Computed values

Calculations on gaseous SiI(NMe2)3 (name: tris(dimethylamino)iodosilane) with binary-encounter-Bethe (BEB) theory on Hartree-Fock orbitals with an ωB97M-V threshold (remark: not checked against measurements) yield an ionization rate constant Kiz for Maxwellian electrons at Te = 2 eV of 1.6e-15 m³/s, an ionization rate constant Kiz for Maxwellian electrons at Te = 3 eV of 9.8e-15 m³/s, an ionization rate constant Kiz for Maxwellian electrons at Te = 5 eV of 5.1e-14 m³/s and an ionization rate constant Kiz for Maxwellian electrons at Te = 10 eV of 2.4e-13 m³/s. Calculations on the reaction SiH3CH3(g) → SiH2CH3* + H* (dissociative adsorption) at neighbouring atoms of two dimers in one row (bare Si and bare Si) on adsorbate-free Si(001)-(2×1) (2.36 nm² cell) with r2SCAN+rVV10 (remark: a state with two lone dangling bonds may have a lower, spin-polarized form) yield a change in the product's energy relative to the separated reactants on including ZPE of 0.04 eV.